First-principles data

| Compound | Space group | System | Functional | Remark | Result |
|---|---|---|---|---|---|
| Y<sub>2</sub>Ti<sub>2</sub>O<sub>5</sub>S<sub>2</sub> | I4/mmm | positive charge carriers (holes) | HSE06 with spin–orbit coupling | - | Seebeck coefficient at 900 K (doping 1e+18 per cm³) 689 μV/K; Seebeck coefficient at 900 K (doping 1e+19 per cm³) 492 μV/K; Seebeck coefficient at 900 K (doping 1e+20 per cm³) 301 μV/K; Seebeck coefficient at 900 K (doping 1e+21 per cm³) 156 μV/K |
| CaSb<sub>2</sub>O<sub>4</sub> | C2/m | positive charge carriers (holes) | r²SCAN with spin–orbit coupling | - | Seebeck coefficient at 900 K (doping 1e+18 per cm³) 723 μV/K; Seebeck coefficient at 900 K (doping 1e+19 per cm³) 525 μV/K; Seebeck coefficient at 900 K (doping 1e+20 per cm³) 329 μV/K; Seebeck coefficient at 900 K (doping 1e+21 per cm³) 154 μV/K |
| BaAgRhF6 | P312 | holes | r²SCAN with spin–orbit coupling | The holes are so heavy that they may hop rather than move in bands, which the calculation assumes | Seebeck coefficient at 900 K (doping 1e+18 per cm³) 889 μV/K; Seebeck coefficient at 900 K (doping 1e+19 per cm³) 691 μV/K; Seebeck coefficient at 900 K (doping 1e+20 per cm³) 492 μV/K; Seebeck coefficient at 900 K (doping 1e+21 per cm³) 293 μV/K |
| Na<sub>2</sub>AuSb | Cmcm | positive charge carriers (holes) | r²SCAN with spin–orbit coupling | The undoped crystal's own electrons and holes change the coefficient by 10 μV/K or more up to 10¹⁹ per cm³ at 600 K and up to 10¹⁹ at 900 K, and the second set's often at heavier doping and lower temperature too. Those values, of which some even have their sign reversed, hang on the gap, and on giving electrons and holes the same relaxation time. r2SCAN usually makes a gap too narrow. HSE06 gives these bands a gap of 0.53 eV | Seebeck coefficient at 900 K (doping 1e+18 per cm³) -34 μV/K; Seebeck coefficient at 900 K (doping 1e+19 per cm³) 140 μV/K; Seebeck coefficient at 900 K (doping 1e+20 per cm³) 264 μV/K; Seebeck coefficient at 900 K (doping 1e+21 per cm³) 112 μV/K |
| Al5C3N | P63mc | holes | HSE06 with spin–orbit coupling | - | Seebeck coefficient at 900 K (doping 1e+18 per cm³) 749 μV/K; Seebeck coefficient at 900 K (doping 1e+19 per cm³) 551 μV/K; Seebeck coefficient at 900 K (doping 1e+20 per cm³) 352 μV/K; Seebeck coefficient at 900 K (doping 1e+21 per cm³) 151 μV/K |
| In<sub>3</sub>(BF<sub>4</sub>)F<sub>2</sub> | Cmcm | positive charge carriers (holes) | r²SCAN with spin–orbit coupling | - | Seebeck coefficient at 900 K (doping 1e+18 per cm³) 691 μV/K; Seebeck coefficient at 900 K (doping 1e+19 per cm³) 493 μV/K; Seebeck coefficient at 900 K (doping 1e+20 per cm³) 296 μV/K; Seebeck coefficient at 900 K (doping 1e+21 per cm³) 116 μV/K |
| C<sub>18</sub>H<sub>12</sub>N<sub>6</sub>O<sub>4</sub>Zn | C2 | n-type conduction | r²SCAN with spin–orbit coupling | The electrons are so heavy that they may hop rather than move in bands, which the calculation assumes | Seebeck coefficient at 900 K (doping 1e+18 per cm³) -768 μV/K; Seebeck coefficient at 900 K (doping 1e+19 per cm³) -570 μV/K; Seebeck coefficient at 900 K (doping 1e+20 per cm³) -371 μV/K; Seebeck coefficient at 900 K (doping 1e+21 per cm³) -168 μV/K |
| CuScHfSe4 | Imma | electrons | HSE06 with spin–orbit coupling | - | Seebeck coefficient at 900 K (doping 1e+18 per cm³) -128 μV/K; Seebeck coefficient at 900 K (doping 1e+19 per cm³) -274 μV/K; Seebeck coefficient at 900 K (doping 1e+20 per cm³) -144 μV/K |